First-principles data

| crystal | symmetry | system | method | remark | result |
|---|---|---|---|---|---|
| Cs3HSe2O8 phase III | - | phosphorus substituting for oxygen (P(O)) (site 2 of 3), 12.5% P-doped | PBEsol | - | total spin moment per cell 1 μB |
| zinc-blende CdS | F-43m | Ti substituting for Cd, 1 in 16 | PBEsol | doubtful | total spin moment per cell 1.922 μB; largest single-site spin moment (m_max) 1.255 μB |
| 2H-SnS2 | - | tungsten substituting for tin (W(Sn)), 1 in every 9 substituted | vdW-DF2 | doubtful: the moment doesn't fit the electron count, so bands are partly filled on this k-mesh | total spin moment per cell 0.722 μB; largest single-site spin moment (m_max) 0.316 μB |
| cubic Y2Ni2O7 | Fd-3m | neutral yttrium vacancy defect (Vac(Y)), 44-atom supercell | PBEsol0 | - | total spin moment per cell 3 μB; largest single-site spin moment (m_max) 0.666 μB |
| tetragonal Rh12CoNi3 | P4/mmm | iridium substituting for rhodium (Ir(Rh)) (site 1 of 5), 8.33% Ir-doped | OFR2 | doubtful | total spin moment per cell 8.647 μB |
| PbAl2ZrO6 | R3 | neutral Zr-on-Al antisite (site 1 of 2), 70-atom cell | PBEsol | - | total spin moment per cell 1 μB; largest single-site spin moment (m_max) 0.149 μB |
| triclinic TlBi2Cl7 | P-1 | neutral chlorine vacancy defect (Vac(Cl)) (site 5 of 7), 40-atom supercell | PBEsol | - | total spin moment per cell 1 μB; largest single-site spin moment (m_max) 0.298 μB |
| monoclinic BaV2O6 | C2/m | nitrogen substituting for oxygen (N(O)) (site 2 of 3), 1 in every 36 substituted | PBEsol | - | total spin moment per cell 1 μB; largest single-site spin moment (m_max) 0.599 μB |
| AgBC4N4 | P-43m | Y substituting for Ag, 1 in 4 | PBEsol | - | total spin moment per cell 2 μB; largest single-site spin moment (m_max) 0.286 μB |
| 2H-MoTe2 | - | copper substituting for molybdenum (Cu(Mo)), 1 in every 8 substituted | LDA | doubtful | total spin moment per cell 0.000 μB; largest single-site spin moment (m_max) 0.000 μB |
| Ti4MnAu3 | P4/mmm | Zr substituting for Ti (13-fold site), 12.5% Zr | r2SCAN | doubtful | total spin moment per cell 3.589 μB |
| monoclinic Hf5MnSb2 | C2/c | neutral manganese vacancy defect (Vac(Mn)), 32-atom supercell | r2SCAN | doubtful | total spin moment per cell 3.83 μB |
| tetragonal Sr3SiO5 | P4/ncc | antimony substituting for silicon (Sb(Si)), 1 in every 4 substituted | r2SCAN | - | total spin moment per cell 1 μB; largest single-site spin moment (m_max) 0.245 μB |
| Fr2VBr6 | Fm-3m | In substituting for V, 1 in 4 | rMS-RPBEl | - | total spin moment per cell 2.004 μB; largest single-site spin moment (m_max) 0.838 μB |
| cubic BeZn3Se4 | P-43m | antimony substituting for zinc (Sb(Zn)), 1 in every 12 substituted | r2SCAN+rVV10 | - | total spin moment per cell 1 μB; largest single-site spin moment (m_max) 0.332 μB |
| Sc2TiVO6 | R3 | neutral Sc vacancy (site 2 of 2), 40-atom cell | PBEsol+SOC | not the ground state | total spin moment per cell 8.993 μB; largest single-site spin moment (m_max) 1.843 μB; highest atom-resolved orbital moment mL in absolute value 0.069 μB |